Simulation summary

| compound | symmetry | case | theory | result | experiment |
|---|---|---|---|---|---|
| trigonal ZnSe | P3m1, no. 156 | at the lattice parameters of ZnS | PBEsol0 | calculated smallest direct gap 3.675 eV | unstrained ZnSe (F-43m): band gap 2.8 eV (0 K) |
| HgZn3STe3 | Amm2 | - | MACE-MPA-0 (machine-learned potential) | Voigt–Reuss–Hill shear modulus 18.66 GPa; E_VRH 49.20 GPa; Hill-averaged Poisson ratio 0.318; polycrystalline longitudinal sound velocity 3.471 km s⁻¹; transverse sound velocity vt of the polycrystalline aggregate 1.792 km s⁻¹; θD from the mean sound velocity 194.4 K | - |